Computed values

Calculations on SrCd$_{2}$P$_{2}$ (P$\bar{3}$m1) (face: (1 0 1), atoms: as cut) with a search for surface states (r2SCAN+rVV10) yield a calculated part of the gap that surface states fill of 0.36 eV, a calculated reach of filled surface states into the gap of 0.00 eV and a calculated reach of empty surface states into the gap of 0.36 eV.
Calculations on Cd$_{2}$PCl$_{2}$ (P2$_{1}$/c) (face: (1 0 0)) with a search for surface states (r2SCAN+rVV10) yield a calculated part of the gap that surface states fill of 0.44 eV, a calculated reach of filled surface states into the gap of 0.35 eV and a calculated reach of empty surface states into the gap of 0.10 eV.